Computed values

[LDA] monoclinic (P21/c) HfO2 with Mg on 6.25% of the cation sites and W on 6.25% of the cation sites, stress-free, one quasi-random Hf28Mg2W2O64 cell (remark: not checked against measurements): energy difference from the polar Pca2_1 phase, E − E(Pca2_1) = -44.1 meV per formula unit
[PBEsol] tetragonal (P42/nmc) phase of Hf0.5Zr0.5O2 with cation-site Sc on 6.25% of cation sites and anion-site H on 3.12% of anion sites, 0 GPa, Hf15Zr15Sc2O62H2 quasirandom supercell, single configuration (remark: the same calculation in r2SCAN+rVV10 missed its lab check): energy difference from the polar Pca2_1 phase, E − E(Pca2_1) = 45.9 meV per formula unit
[PBEsol] antipolar Pbca ZrO2 co-doped with 6.25% La on the cation sublattice and 3.12% H on the anion sublattice, 0 GPa, Zr30La2O62H2 quasirandom supercell, single configuration (remark: not checked against measurements): energy difference from the polar Pca2_1 phase, E − E(Pca2_1) = -5.0 meV per formula unit
[r2SCAN] antipolar Pbca-Hf0.25Zr0.75O2 with 6.25% of the host cations replaced by yttrium and 1.56% of the oxygen sites left vacant to compensate, 0 GPa, Zr23Hf7Y2O63 quasirandom supercell, single configuration (remark: not checked against measurements): energy difference from the polar Pca2_1 phase, E − E(Pca2_1) = -7.6 meV per formula unit